Computed values

r2SCAN run on TiSnSi (Fdd2) finished: heat of formation = -0.2 eV per atom